DFT results

When an α-In2Se3-type monolayer of AlInSSe2 (Se-Al-S-In-Se from the bottom) (the polar form is the one with its fourfold metal below, uniform polarization reversal at fixed lattice, starting with the fourfold metal below and sixfold above, s is the path length over all atoms) is calculated with r2SCAN+rVV10 (remark: not checked against measurements), the energy relative to the start at s = 4.51 Å is 366.3 meV per 5-atom cell.